Within PBEsol + Boltzmann transport, Cl-covered bcc Mo(100) (3.8 Cl/nm², random deposition followed by annealing) (configurational average (2 samples), supercell area A = 159 Å²) (remark: the same calculation in r2SCAN missed its lab check; the bare face reconstructs in this cell) is found to have a degree of diffuse electron scattering, 1 - p (0 when purely specular) of 0.745 and a surface-scattering contribution to the resistivity–thickness product per surface, thick-film limit of 9.12 μΩ cm nm.